{"formula": "ordered WS₀.₅Se₁.₅", "sg": "P3m1", "case": "neutral V_W (next to 3 S and 3 Se), 24-atom cell, μ_i = μ_i(pure element)", "xc": "MACE-MPA-0+D3(BJ) (machine-learned potential)", "energy of formation [eV]": 3.6}
{"formula": "Li4AgF5", "sg": "C2/m", "case": "neutral Li interstitial, 30-atom cell, from the pure elements", "xc": "GGA-PBE", "remark": "doubtful: it includes the strain energy of another functional's geometry", "energy of formation [eV]": 0.7}
{"formula": "In1 N3 Sc2", "sg": "P3̄m1", "case": "neutral V_In, 48-atom cell, μ_i = μ_i(pure element)", "xc": "r2SCAN+rVV10", "energy of formation [eV]": 5.7}
{"formula": "Li2NbBiO6", "sg": "R3", "case": "neutral Nb-on-Bi antisite, 40-atom cell, from the pure elements", "xc": "GGA-PBEsol", "energy of formation [eV]": -7.3}
{"formula": "2H-MoSe2", "sg": "P63/mmc", "case": "neutral H interstitial, 24-atom cell, Se-rich", "xc": "MACE-MPA-0 (machine-learned potential)", "remark": "doubtful: it includes the strain energy of another functional's geometry", "energy of formation [eV]": 0.8}
{"formula": "C3 Ge2 Si3 Sn2", "sg": "P3m1", "case": "neutral Liᵢ, 30-atom cell, μ_i = μ_i(pure element)", "xc": "GGA-PBEsol", "energy of formation [eV]": 0.5}
{"formula": "cubic Na₂S", "case": "neutral Sᵢ, 48-atom cell, S-rich growth conditions", "xc": "SevenNet-l3i5 (machine-learned potential)", "energy of formation [eV]": 0.8}
{"formula": "tetragonal HfO₂", "case": "neutral Hfᵢ, 24-atom cell, O-rich growth conditions", "xc": "GGA-PBE", "remark": "doubtful: it includes the strain energy of another functional's geometry", "energy of formation [eV]": 15.5}
{"formula": "ordered Ga₀.₆Al₀.₄P", "sg": "Cm", "case": "neutral Gaᵢ, 30-atom cell, μ_i = μ_i(pure element)", "xc": "MS2", "remark": "doubtful: it includes the strain energy of another functional's geometry", "energy of formation [eV]": 4.1}
{"formula": "Hf1 S2 Se6 Zr3", "sg": "Pm", "case": "neutral V_Se (site 2 of 6), 24-atom cell, μ_i = μ_i(pure element)", "xc": "SevenNet-0+D3(BJ) (machine-learned potential)", "energy of formation [eV]": 2.7}
{"formula": "Ge1 O8 Zr3", "sg": "I4̄2m", "case": "neutral Ge_Zr (8-fold site), 24-atom cell, μ_i = μ_i(pure element)", "xc": "PET-OMat-S (machine-learned potential)", "energy of formation [eV]": 8.2}
{"formula": "Cd2 Hg1 S3", "sg": "I4̄m2", "case": "neutral Hgᵢ, 30-atom supercell at +1% equibiaxial strain parallel to (001), pure elements as reservoirs", "xc": "optB86b-vdW", "remark": "doubtful: it includes the strain energy of another functional's geometry", "energy of formation [eV]": 2.3}
{"formula": "Al2 Ga1 N3", "sg": "P3m1", "case": "neutral V_Al (site 1 of 4), 48-atom cell, μ_i = μ_i(pure element)", "xc": "PET-OMat-S (machine-learned potential)", "energy of formation [eV]": 8.4}
{"formula": "Al1 N4 Sc2 Y1", "sg": "P2/m", "case": "neutral Y_Sc (site 1 of 2), 32-atom cell, μ_i = μ_i(pure element)", "xc": "SevenNet-l3i5+D3(BJ) (machine-learned potential)", "remark": "doubtful: the cell's symmetry or starting geometry may have kept it from a lower structure", "energy of formation [eV]": 1.4}
{"formula": "As1 Au1 Ca2", "sg": "Immm", "case": "neutral V_As, -3% biaxial strain in the (110) plane of the ordered structure, 32-atom supercell, referenced to the pure elements", "xc": "LDA", "remark": "doubtful: it includes the strain energy of another functional's geometry", "energy of formation [eV]": 3.0}
{"formula": "In1 N1 Ti2", "sg": "P6₃/mmc", "case": "neutral In_Ti, 32-atom cell, μ_i = μ_i(pure element)", "xc": "LDA", "energy of formation [eV]": 4.1}